HSEsol gives KBaNbS4 (space group Pnma) a calculated smallest direct gap of 2.96 eV, a calculated energy gap including spin-orbit interaction of 2.96 eV, a volumetric mass density of 3.35 g/cm³ and a ΔE vs. competing phases of -9 meV atom⁻¹.
r²SCAN predicts that hexagonal Ta3Mo2Si2N8 (space group P6_3/mmc, No. 194) has a volumetric mass density of 9.44 g/cm³, a ΔE vs. competing phases of 104 meV atom⁻¹, a cohesive energy per atom of 6.54 eV atom⁻¹ and a density of states at the Fermi level of 0.10 per eV per atom.